First-principles data

rhombohedral Sr2LaRuO6 (space group #148), neutral oxygen vacancy (V(O)), 30-atom cell by r²SCAN (remark: not the ground state) → total spin moment per cell 5 μB, maximum atom-resolved spin moment 1.332 μB
trigonal InGa3Te2Se2 (space group #156), lead at the gallium position (Pb(Ga)) (next to 1 Ga and 3 Te), 1 in 12 by PBE+D3(BJ) (remark: doubtful: the moment doesn't fit the electron count, so bands are partly filled on this k-mesh) → total spin moment per cell 0.555 μB, maximum atom-resolved spin moment 0.078 μB